hybrid DFT (HSE06) run on NOTi2 in No. 123 finished: calculated energy gap = 0.00 eV
MVS run on Co4Ni in No. 71 finished: calculated energy gap = 0.00 eV
vdW-DF2 run on Cu2PdTa in No. 59 finished: calculated energy gap = 0.00 eV
DFT-PBEsol run on α-CuInSe2 finished: calculated energy gap = 0.00 eV [observed: band gap 1.05 eV (chalcopyrite, direct)]
HISS run on AlGaNi2Pd2Pt2 in No. 47, periodic 2/2 multilayer finished: calculated energy gap = 0.00 eV
MS0 run on tetragonal scheelite BiVO4 in I41/a finished: calculated energy gap = 2.38 eV
PBEsol0 run on Br2MoP2W in No. 156 finished: calculated energy gap = 1.14 eV
TM run on Cu2Nb in No. 227 finished: calculated energy gap = 0.00 eV
DFT (r2SCAN) run on Ga2K2O2STe in No. 25, periodic 3/3 multilayer finished: calculated energy gap = 0.00 eV
DFT-PBEsol run on Ti2ZnO in Cmcm finished: calculated energy gap = 0.00 eV
hybrid DFT (HSE06) run on MoRuSi in No. 62 finished: calculated energy gap = 0.00 eV
hybrid DFT (HSE06) run on MnRhZn2 in No. 123 finished: calculated energy gap = 0.00 eV
hybrid DFT (HSE06) run on LaCl2I in P21/m finished: calculated energy gap = 4.08 eV
HSE06+D3(BJ) run on TaSe2 in R-3m finished: calculated energy gap = 0.00 eV [observed: TaSe2 (2H, P63/mmc): band gap 0 eV (a metal, no gap)]
DFT-PBEsol run on AuRhTa in No. 107 finished: calculated energy gap = 0.00 eV
DFT-PBEsol run on Ir3Mn in No. 194 (remark: not the ground state) finished: calculated energy gap = 0.00 eV